We ran DFT (PBEsol) on the (As$_{Ge}$–N$_{Ge}$) defect complex in Ge (germanium) (at the measured lattice, charge 0, C3v symmetry) and found that its average N–Ge bond length (3 bonds of the defect N, 64-site supercell, single k-point) is 1.948 Å.